Simulation summary

Sb2Se3, freestanding sheet by PBEsol → lattice parameter a 3.995 Å, thickness between the outermost atoms 6.851 Å
B1 HfN, neutral interstitial N, 32 atoms per supercell by LDA → density of states within about 0.4 eV of the Fermi energy 0.277 states/eV per atom